First-principles data

sublimation 1/2 In2(C4H11OSi)2(CH2SiMe3)4(s) → InC12H33OSi3(g) (C4H11OSi has SMILES C[Si](C)(C)C[O-], CH2SiMe3 has SMILES C[Si](C)(C)[CH2-]), hypothetical P-1 molecular crystal with 2 formula units in the primitive cell, packing taken from the Ga analog by rev-vdW-DF2 (remark: this method missed its lab check on differences between like compounds) => ZPE correction to the sublimation energy -5.6 kJ/mol
sublimation 1/2 Zn2(C17H32N3)2(Et)2(s) → ZnC19H37N3(g) (C17H32N3 has SMILES CCN(CC)C(=NC1CCCCC1)[N-]C1CCCCC1), molecular crystal, space group P-1 by rev-vdW-DF2 (remark: this method missed its lab check on differences between like compounds) => ZPE correction to the sublimation energy -4.2 kJ/mol
solid Re(Et)O3, molecular crystal, space group P21/c, 4 formula units per primitive cell by rev-vdW-DF2 (remark: this method missed its lab check on differences between like compounds) => ZPE correction to the sublimation energy -1.9 kJ/mol